BiSbTe₃ in R3m, rhombohedral / PBE+D3(BJ) / V/N: 32.5 Å³ per atom